DFT results

Task: estimate the r²SCAN+rVV10 result for the reaction GeH4(g) → GeH3* + H* (dissociative adsorption; GeH3 goes to the Ge atom and H to the Si atom) at neighbouring atoms of two dimers in one row (bare Si and bare Ge) on clean Si(001)-(2×1) surface (2.36 nm² cell) (remark: not checked against measurements).
Answer: adsorption energy before reaction (negative if bound) -0.46 eV